DFT results

optB88-vdW//rev-vdW-DF2 predicts that the decomposition of *RhCl(PF3)2 to *RhCl(PF3) and *PF3 on CH3-modified Rh(111) (CH3 coverage 6.4 nm⁻²) (A = 1.57 nm²) (remark: the same calculation in rev-vdW-DF2 missed its lab check on clean surfaces' barriers; the barrier may be too high, as the path starts above the reactants' lowest state; any barrier to entering the layer is left out) has an energy of the transition state relative to the gas-phase reactant of -2.23 eV.
rev-vdW-DF2 gives N2O(ads) → NO(ads) + N(ads) on acetylacetonate-covered Ir(111) (3.1 ligands/nm²) (1.61 nm² cell, acac: acetylacetonate) (remark: this method missed its lab check on clean surfaces' barriers; the layer has a lower arrangement that the search missed; the barrier may be far too high, as the path may not begin at the reactant's lowest pose; the search may have missed a lower arrangement of the layer) an energy of the transition state relative to the gas-phase reactant of 0.09 eV.
optB88-vdW//rev-vdW-DF2 predicts that the reaction Ru(C6H6)(chd)* → Ru(cyclo[CH2CHCHCHCHCH])(C6H6)* + H* on Ru(10-15) precovered with 5.9 O per nm² (1.69 nm² cell, chd: 1,3-cyclohexadiene) (remark: the same calculation in rev-vdW-DF2 missed its lab check on clean surfaces' barriers; the barrier may be far too high, as the path may not begin at the reactant's lowest pose; the layer rearranges into a higher form than its reference, and a lower one may exist; the search may have missed a lower arrangement of the layer; the barrier may be too low, as DFT didn't follow the whole path) has an energy of the transition state relative to the gas-phase reactant of -2.64 eV.
optB88-vdW//rev-vdW-DF2 gives the reaction Si2H6* → 2 SiH3* on Mo(110) precovered with 3.6 Br per nm² (1.12 nm² cell) (remark: the same calculation in rev-vdW-DF2 missed its lab check on clean surfaces' barriers; the barrier may be far too high, as the path may not begin at the reactant's lowest pose; only an estimate, as no saddle converged) an energy of the transition state relative to the gas-phase reactant of -3.10 eV.
r2SCAN+rVV10//rev-vdW-DF2 gives the reaction Co(CO)3(NO)* → Co(CO)2(NO)* + CO* on the Co/Si termination of CoSi(100) precovered by Cl at 6.8 per nm² (A = 1.17 nm²) (remark: the same calculation in rev-vdW-DF2 missed its lab check on clean surfaces' barriers; the surface itself rearranges; the layer rearranges into a higher form than its reference, and a lower one may exist; the slab's lower magnetic state isn't used) an energy of the transition state relative to the gas-phase reactant of -0.64 eV.
r2SCAN+rVV10//rev-vdW-DF2 predicts that the reaction Al(EtCp)I2* → Al(EtCp)I* + I* on Al/Ir-terminated IrAl(110) (remark: the same calculation in rev-vdW-DF2 missed its lab check; DFT didn't follow the whole path) has an energy of the transition state relative to the gas-phase reactant of -4.13 eV.
r2SCAN+rVV10//rev-vdW-DF2 predicts that Si2H6* dissociation to 2 SiH3* on NiSi(111) (mixed Ni/Si termination) with a PF3 coverage of 2.6 nm⁻² (A = 1.16 nm²) (remark: the same calculation in rev-vdW-DF2 missed its lab check on clean surfaces' barriers; the surface itself rearranges; the layer rearranges into a higher form than its reference, and a lower one may exist; any barrier to entering the layer is left out) has an energy of the transition state relative to the gas-phase reactant of 0.21 eV.
r2SCAN+rVV10//rev-vdW-DF2 predicts that cleavage of RuCl2(CO)3* into RuCl(CO)3* + Cl* on a RuAl(100) slab terminated by Al and pre-covered by 5.6 CH3 per nm² (A = 1.07 nm²) (remark: the same calculation in rev-vdW-DF2 missed its lab check on clean surfaces' barriers; the layer rearranges into a higher form than its reference, and a lower one may exist; any barrier to entering the layer is left out) has an energy of the transition state relative to the gas-phase reactant of -2.37 eV.